First-principles data

Crystal & Symmetry & System & Theory & Remark & Result \\
\hline
rock-salt germanium selenide & - & mobile holes (h⁺) & HSE06+SOC & - & maximum power factor divided by relaxation time at 300 K with a Seebeck coefficient magnitude of at least 100 μV/K 3.5 ×10¹⁰ W/(m K² s); maximum power factor divided by relaxation time at 600 K with a Seebeck coefficient magnitude of at least 100 μV/K 14 ×10¹⁰ W/(m K² s) \\
scheelite-type lutetium orthovanadate & I4₁/a & mobile electrons & HSE06+SOC & - & maximum power factor divided by relaxation time at 300 K 6.9 ×10¹⁰ W/(m K² s); maximum power factor divided by relaxation time at 600 K 20 ×10¹⁰ W/(m K² s); maximum power factor divided by relaxation time at 900 K 27 ×10¹⁰ W/(m K² s) \\
Au₃Rb₃Sb₂ & R-3m & mobile holes (h⁺) & HSE06+SOC & - & maximum power factor divided by relaxation time at 300 K 24 ×10¹⁰ W/(m K² s); maximum power factor divided by relaxation time at 600 K 39 ×10¹⁰ W/(m K² s); maximum power factor divided by relaxation time at 900 K 50 ×10¹⁰ W/(m K² s) \\
BiB4O6(OH)3 & P-1 & electrons & r2SCAN+SOC & The electrons are so heavy that they may hop rather than move in bands, which the calculation assumes & maximum power factor divided by relaxation time at 300 K 3.4 ×10¹⁰ W/(m K² s); maximum power factor divided by relaxation time at 600 K 4.3 ×10¹⁰ W/(m K² s); maximum power factor divided by relaxation time at 900 K 4.3 ×10¹⁰ W/(m K² s) \\
RbNa2BO3 & Pmmn & electrons & HSE06+SOC & - & maximum power factor divided by relaxation time at 300 K 2.9 ×10¹⁰ W/(m K² s); maximum power factor divided by relaxation time at 600 K 8.1 ×10¹⁰ W/(m K² s); maximum power factor divided by relaxation time at 900 K 15 ×10¹⁰ W/(m K² s) \\
Al₂Ag₂SeS₃ & C2 & mobile electrons & r2SCAN+SOC & - & maximum power factor divided by relaxation time at 300 K 1.9 ×10¹⁰ W/(m K² s); maximum power factor divided by relaxation time at 600 K 5.3 ×10¹⁰ W/(m K² s); maximum power factor divided by relaxation time at 900 K 9.5 ×10¹⁰ W/(m K² s) \\
rhombohedral lithium indium phosphate & - & mobile electrons & HSE06+SOC & - & maximum power factor divided by relaxation time at 300 K 3.1 ×10¹⁰ W/(m K² s); maximum power factor divided by relaxation time at 600 K 8.5 ×10¹⁰ W/(m K² s); maximum power factor divided by relaxation time at 900 K 15 ×10¹⁰ W/(m K² s) \\
TiPO₄F & C2/c & mobile electrons & HSE06+SOC & - & maximum power factor divided by relaxation time at 300 K 13 ×10¹⁰ W/(m K² s); maximum power factor divided by relaxation time at 600 K 23 ×10¹⁰ W/(m K² s); maximum power factor divided by relaxation time at 900 K 26 ×10¹⁰ W/(m K² s) \\
half-Heusler NiZrGe & - & mobile electrons & r2SCAN+SOC & The undoped crystal's own electrons and holes change the coefficient by 10 μV/K or more up to 10¹⁸ per cm³ at 600 K and up to 10¹⁹ at 900 K, and the second set's often at heavier doping and lower temperature too. Those values hang on the gap, and on giving electrons and holes the same relaxation time. HSE06 gives these bands a gap of 0.82 eV & maximum power factor divided by relaxation time at 300 K 18 ×10¹⁰ W/(m K² s); maximum power factor divided by relaxation time at 600 K 47 ×10¹⁰ W/(m K² s); maximum power factor divided by relaxation time at 900 K 81 ×10¹⁰ W/(m K² s) \\
AlCaB₃O₇ & Cmme & mobile electrons & r2SCAN+SOC & - & maximum power factor divided by relaxation time at 300 K 4.1 ×10¹⁰ W/(m K² s); maximum power factor divided by relaxation time at 600 K 12 ×10¹⁰ W/(m K² s); maximum power factor divided by relaxation time at 900 K 23 ×10¹⁰ W/(m K² s) \\
ZrCaN₂ & R-3m & mobile holes (h⁺) & r2SCAN+SOC & The undoped crystal's own electrons and holes change the coefficient by 10 μV/K or more up to 10¹⁸ per cm³ at 900 K, and the second set's often at heavier doping and lower temperature too. Those values hang on the gap, and on giving electrons and holes the same relaxation time. r2SCAN usually makes a gap too narrow. HSE06 gives these bands a gap of 1.38 eV & maximum power factor divided by relaxation time at 600 K with a Seebeck coefficient magnitude of at least 100 μV/K 18 ×10¹⁰ W/(m K² s) \\
Zr₂La₂O₅Se₂ & I4/mmm & mobile electrons & r2SCAN+SOC & - & maximum power factor divided by relaxation time at 300 K 13 ×10¹⁰ W/(m K² s); maximum power factor divided by relaxation time at 600 K 26 ×10¹⁰ W/(m K² s); maximum power factor divided by relaxation time at 900 K 38 ×10¹⁰ W/(m K² s) \\
Cu₂Ba₂O₃ & C2/m & mobile holes (h⁺) & HSE06+SOC & - & maximum power factor divided by relaxation time at 300 K 24 ×10¹⁰ W/(m K² s); maximum power factor divided by relaxation time at 600 K 32 ×10¹⁰ W/(m K² s); maximum power factor divided by relaxation time at 900 K 32 ×10¹⁰ W/(m K² s) \\
CaZrO₃ (calcium zirconate) & R3c & mobile holes (h⁺) & HSE06+SOC & - & maximum power factor divided by relaxation time at 300 K 32 ×10¹⁰ W/(m K² s); maximum power factor divided by relaxation time at 600 K 38 ×10¹⁰ W/(m K² s); maximum power factor divided by relaxation time at 900 K 39 ×10¹⁰ W/(m K² s) \\
HgBeTe2 & I-42d & holes & HSE06+SOC & - & maximum power factor divided by relaxation time at 300 K 5.6 ×10¹⁰ W/(m K² s); maximum power factor divided by relaxation time at 600 K 16 ×10¹⁰ W/(m K² s); maximum power factor divided by relaxation time at 900 K 31 ×10¹⁰ W/(m K² s) \\
vysotskite (palladium sulfide) & - & mobile electrons & HSE06+SOC & - & maximum power factor divided by relaxation time at 900 K with a Seebeck coefficient magnitude of at least 100 μV/K 15 ×10¹⁰ W/(m K² s) \\
Bi₂Ca₂Se₅ & P-3m1 & mobile electrons & HSE06+SOC & - & maximum power factor divided by relaxation time at 300 K 2.0 ×10¹⁰ W/(m K² s); maximum power factor divided by relaxation time at 600 K 6.1 ×10¹⁰ W/(m K² s); maximum power factor divided by relaxation time at 900 K 11 ×10¹⁰ W/(m K² s) \\
gamma-silicon nitride & Fd-3m & mobile holes (h⁺) & HSE06+SOC & - & maximum power factor divided by relaxation time at 300 K 64 ×10¹⁰ W/(m K² s); maximum power factor divided by relaxation time at 600 K 120 ×10¹⁰ W/(m K² s); maximum power factor divided by relaxation time at 900 K 160 ×10¹⁰ W/(m K² s) \\
rhombohedral lanthanum gallate & R-3c & mobile holes (h⁺) & r2SCAN+SOC & - & maximum power factor divided by relaxation time at 300 K 48 ×10¹⁰ W/(m K² s); maximum power factor divided by relaxation time at 600 K 77 ×10¹⁰ W/(m K² s); maximum power factor divided by relaxation time at 900 K 90 ×10¹⁰ W/(m K² s) \\
BeAg₂GeS₄ & I-4 & mobile holes (h⁺) & HSE06+SOC & - & maximum power factor divided by relaxation time at 300 K 39 ×10¹⁰ W/(m K² s); maximum power factor divided by relaxation time at 600 K 58 ×10¹⁰ W/(m K² s); maximum power factor divided by relaxation time at 900 K 63 ×10¹⁰ W/(m K² s) \\
Tm₂O₂CN₂ & P-3m1 & mobile holes (h⁺) & r2SCAN+SOC & - & maximum power factor divided by relaxation time at 300 K 16 ×10¹⁰ W/(m K² s); maximum power factor divided by relaxation time at 600 K 37 ×10¹⁰ W/(m K² s); maximum power factor divided by relaxation time at 900 K 51 ×10¹⁰ W/(m K² s) \\
RbCa2Ta3O10 & P4/mmm & electrons & r2SCAN+SOC & - & maximum power factor divided by relaxation time at 600 K with a Seebeck coefficient magnitude of at least 100 μV/K 8.2 ×10¹⁰ W/(m K² s); maximum power factor divided by relaxation time at 900 K with a Seebeck coefficient magnitude of at least 100 μV/K 21 ×10¹⁰ W/(m K² s) \\
SrAl2Sb2 & R-3m & holes & r2SCAN+SOC & The undoped crystal's own electrons and holes change the coefficient by 10 μV/K or more up to 10¹⁸ per cm³ at 300 K, up to 10¹⁹ at 600 K and up to 10¹⁹ at 900 K, and the second set's often at heavier doping and lower temperature too. Those values, of which some even have their sign reversed, hang on the gap, and on giving electrons and holes the same relaxation time. r2SCAN usually makes a gap too narrow. HSE06 gives these bands a gap of 0.29 eV & maximum power factor divided by relaxation time at 300 K 1.9 ×10¹⁰ W/(m K² s); maximum power factor divided by relaxation time at 600 K 5.1 ×10¹⁰ W/(m K² s); maximum power factor divided by relaxation time at 900 K 9.9 ×10¹⁰ W/(m K² s) \\
CuYBaSeS₂ & Cmcm & mobile electrons & r2SCAN+SOC & - & maximum power factor divided by relaxation time at 300 K 4.2 ×10¹⁰ W/(m K² s); maximum power factor divided by relaxation time at 600 K 11 ×10¹⁰ W/(m K² s); maximum power factor divided by relaxation time at 900 K 20 ×10¹⁰ W/(m K² s) \\